First-principles data

orthorhombic diarsenic pentasulfide in Fdd2 by r2SCAN and r2SCAN+rVV10 -> largest ωLO among the polar modes 507 cm-1
benitoite (TiBaSi3O9) by r2SCAN -> largest ωLO among the polar modes 1105 cm-1